First-principles data

rhombohedral ordered Cd₀.₄Hg₀.₆Te in R3m, under biaxial strain of -1% in the (0001) plane by Stillinger-Weber (force field) => lowest optical phonon frequency at Γ (imaginary shown as negative) 23.57 1/cm